MACE-MPA-0 (machine-learned potential) gives Y3Au2Ga in P4/mmm (-0.75% uniaxial strain along [100]) a minimum optical phonon frequency ω_min at the Γ point (imaginary modes negative) of 42.22 cm^-1.
r²SCAN predicts that Hf₃TaO in Pm3̄m (+1.5% uniaxial strain along [110]) has a minimum optical phonon frequency ω_min at the Γ point (imaginary modes negative) of 111.1 cm^-1.
PET-MAD-S 1.6 (machine-learned potential) gives W₃VCN in Imm2 (+3% biaxial strain in the (010) plane, other dimensions held) a minimum optical phonon frequency ω_min at the Γ point (imaginary modes negative) of 57.01 cm^-1.
HSE06 predicts that Ta₂NbWAg₂ in Cmmm has a minimum optical phonon frequency ω_min at the Γ point (imaginary modes negative) of 49.41 cm^-1.
r²SCAN predicts that BaScCuTe₃ in P2₁/m has a minimum optical phonon frequency ω_min at the Γ point (imaginary modes negative) of 35.89 cm^-1, a directionally averaged lattice thermal conductivity κ_L at 300 K of 1.082 W m-1 K-1 and an isotropic average of the lattice thermal conductivity tensor at 300 K in the absence of isotopic disorder of 1.086 W m-1 K-1.
MACE-MPA-0 (machine-learned potential) predicts that Cd₃Mg₃S₄Se₂ in P3m1 has a minimum optical phonon frequency ω_min at the Γ point (imaginary modes negative) of 25.71 cm^-1.
MACE-MPA-0 (machine-learned potential) predicts that Co7Cu in Fm-3m has a minimum optical phonon frequency ω_min at the Γ point (imaginary modes negative) of 101.2 cm^-1.
r2SCAN+D4 gives delafossite AgAlO2 in R-3m a minimum optical phonon frequency ω_min at the Γ point (imaginary modes negative) of 94.61 cm^-1, an orientationally averaged electronic relative permittivity ε_r,∞ of 5.322, a n_avg (long-wavelength limit, mean over directions) of 2.307 and an optical anisotropy Δn (n_e − n_o) of -0.111.
HSE06 gives In₂Al₂NP₃ in Pmm2 a minimum optical phonon frequency ω_min at the Γ point (imaginary modes negative) of 71.17 cm^-1.
MACE-MPA-0 (machine-learned potential) gives TaNb5N6 in P-6m2 a minimum optical phonon frequency ω_min at the Γ point (imaginary modes negative) of 79.90 cm^-1.
r²SCAN predicts that TiPtAu in P4/nmm has a minimum optical phonon frequency ω_min at the Γ point (imaginary modes negative) of 62.99 cm^-1.
r2SCAN+D3(BJ) gives TaOCl₂Br in C2/m a minimum optical phonon frequency ω_min at the Γ point (imaginary modes negative) of 34.72 cm^-1.
r²SCAN gives AgHg₂GaTe₄ in I4̄2m (-1.2% biaxial strain in the (001) plane) a minimum optical phonon frequency ω_min at the Γ point (imaginary modes negative) of 21.31 cm^-1.
r²SCAN gives Sc₄Sb₃Se in Cmmm a minimum optical phonon frequency ω_min at the Γ point (imaginary modes negative) of 75.85 cm^-1.
GGA-PBEsol gives CaMgO₂ in P4/nmm a minimum optical phonon frequency ω_min at the Γ point (imaginary modes negative) of -120.6 cm^-1, an orientationally averaged electronic relative permittivity ε_r,∞ of 3.674, a n_avg (long-wavelength limit, mean over directions) of 1.917 and an optical anisotropy Δn (n_e − n_o) of 0.087.
r2SCAN+rVV10 gives ZrSnSe₂Te₂ in P3m1 a minimum optical phonon frequency ω_min at the Γ point (imaginary modes negative) of 21.05 cm^-1.
PET-OMAD-S+D3(BJ) (machine-learned potential) gives HgHBr in P1 (on the lattice of HgHI) a minimum optical phonon frequency ω_min at the Γ point (imaginary modes negative) of 10.01 cm^-1.
GGA-PBEsol gives In₅Ga₂AsSb₆ in R3m a minimum optical phonon frequency ω_min at the Γ point (imaginary modes negative) of 20.80 cm^-1.
PET-OMAD-S+D3(BJ) (machine-learned potential) gives Cs2TlCl3 in Immm (+1.5% biaxial strain in the (001) plane, other dimensions held) a minimum optical phonon frequency ω_min at the Γ point (imaginary modes negative) of -51.53 cm^-1.
CHGNet 0.3.0 (machine-learned potential) gives TaNb₂Cr₂Mo in Cmmm (+1.2% biaxial strain in the (010) plane) a minimum optical phonon frequency ω_min at the Γ point (imaginary modes negative) of 38.26 cm^-1.
SevenNet-l3i5 (machine-learned potential) gives V₃In in Cmmm a minimum optical phonon frequency ω_min at the Γ point (imaginary modes negative) of 51.49 cm^-1.
PET-OMat-S (machine-learned potential) predicts that VRh₃Ga₂ in P4/mmm has a minimum optical phonon frequency ω_min at the Γ point (imaginary modes negative) of 84.83 cm^-1.
r2SCAN+D3(BJ) predicts that SbS2 in C2/m (-1% biaxial strain in the (001) plane) has a minimum optical phonon frequency ω_min at the Γ point (imaginary modes negative) of 50.68 cm^-1.
r²SCAN gives Y2MoO2 in I4/mmm (remark: not the ground state) a minimum optical phonon frequency ω_min at the Γ point (imaginary modes negative) of 91.10 cm^-1.
HISS gives NaAgCdSiTe₄ in I4̄ (on the lattice of NaAgZnSiTe4) a minimum optical phonon frequency ω_min at the Γ point (imaginary modes negative) of 13.25 cm^-1.
GGA-PBEsol predicts that Ca₂PtSn in P4/mmm has a minimum optical phonon frequency ω_min at the Γ point (imaginary modes negative) of 66.73 cm^-1.
LDA predicts that CaMgIn₂ in Fm3̄m has a minimum optical phonon frequency ω_min at the Γ point (imaginary modes negative) of 84.41 cm^-1.
PET-OMat-S (machine-learned potential) gives ordered Zr₀.₅Ti₀.₅NbN in Pm a minimum optical phonon frequency ω_min at the Γ point (imaginary modes negative) of 115.9 cm^-1.
SevenNet-l3i5 (machine-learned potential) gives ScPtCo₄ in F4̄3m a minimum optical phonon frequency ω_min at the Γ point (imaginary modes negative) of 80.27 cm^-1.
LDA gives Li₂SiN₂ in I4/mmm a minimum optical phonon frequency ω_min at the Γ point (imaginary modes negative) of 213.3 cm^-1.
GGA-PBEsol predicts that ordered Mg₀.₂₅Cd₀.₂₅Zn₀.₅S in Cm (+0.8% biaxial strain in the (001) plane) has a minimum optical phonon frequency ω_min at the Γ point (imaginary modes negative) of 56.67 cm^-1, an orientationally averaged electronic relative permittivity ε_r,∞ of 5.615 and a n_avg (long-wavelength limit, mean over directions) of 2.369.
GGA-PBEsol predicts that ordered Cd₀.₇₅Hg₀.₂₅Se in R3m has a minimum optical phonon frequency ω_min at the Γ point (imaginary modes negative) of 21.78 cm^-1 and a phonon thermal conductivity κ_ph in the plane normal to c at 300 K of 2.454 W m-1 K-1.